Simulation summary

According to harmonic transition-state theory on rev-vdW-DF2, the reaction Ru(C2H5)(Cp)* → Ru(C2H5)* + (Cp)* on Ru(10-15) (remark: this method missed its lab check on barriers; an adsorbate's ring lies on the surface, and has nearly left its metal) has a log10 of the forward rate constant in s⁻¹ (200 °C) of 11.5, a log10 of the forward rate constant in s⁻¹ (300 °C) of 11.8 and a log10 of the forward rate constant in s⁻¹ (400 °C) of 12.0.
At the harmonic transition-state theory on optB88-vdW//rev-vdW-DF2 level, the reaction HCOOH* → COOH* + H* on Ir(111) precovered with 1.9 hfac per nm² (1.61 nm² cell, hfac: hexafluoroacetylacetonate) (remark: the same calculation in rev-vdW-DF2 missed its lab check on clean surfaces' barriers) shows a log10 of the forward rate constant in s⁻¹ (200 °C) of 4.5, a log10 of the forward rate constant in s⁻¹ (300 °C) of 5.9, a log10 of the forward rate constant in s⁻¹ (400 °C) of 6.8 and a log10 of the backward rate constant in s⁻¹ (300 °C, per site at unit coverages) of 2.6.
At the harmonic transition-state theory on optB88-vdW//rev-vdW-DF2 level, the reaction CH3* → CH2* + H* on Ni/Si-terminated NiSi(111) precovered with 5.2 CH3 per nm² (1.16 nm² cell) (remark: the same calculation in rev-vdW-DF2 missed its lab check on clean surfaces' barriers) shows a log10 of the forward rate constant in s⁻¹ (200 °C) of 5.0, a log10 of the forward rate constant in s⁻¹ (300 °C) of 6.4 and a log10 of the forward rate constant in s⁻¹ (400 °C) of 7.3.
At the harmonic transition-state theory on RPBE//rev-vdW-DF2 level, the dissociation of adsorbed CH3CH2I into adsorbed CH2CH2I and H on PF3-precovered Rh(111) (3.0 PF3 per nm²) (surface cell area 1.01 nm²) (remark: further bonds break past the saddle) shows a log10 of the forward rate constant in s⁻¹ (200 °C) of -0.8, a log10 of the forward rate constant in s⁻¹ (300 °C) of 1.5 and a log10 of the forward rate constant in s⁻¹ (400 °C) of 3.1.